First-principles data

Within r2SCAN meta-GGA, a F substitutional on O in alpha-aluminium oxide (total magnetic moment 1 μB for q = 0 and 0 μB for q = -1) (remark: one charge is never the lowest (negative U); it has rearranged away from the named sites; such energies were too low in their lab check) is found to have a vertical optical transition energy for electron ionization at q = -1 of 3.49 eV and a photon energy of vertical emission on hole capture at charge -1, if radiative of 3.66 eV. An O atom (bonded to 2 Ga and 1 Zn; 2.53 Å from the defect) at an O vacancy holding two H (charge 0; as two H on metals; the missing O was bonded to 2 Ga and 1 Zn; nearest metals Ga at 1.7 Å, Ga at 1.9 Å, Zn at 2.0 Å, Ga at 3.0 Å and Ga at 3.2 Å) in a-Ga-Zn-O (cation ratio Ga:Zn = 5:1) was studied in HSE06 on r2SCAN geometries (remark: such values missed their lab check; a learned potential made the glass), where its C_Q (e²qQ/h) of ¹⁷O equals -2.26 MHz.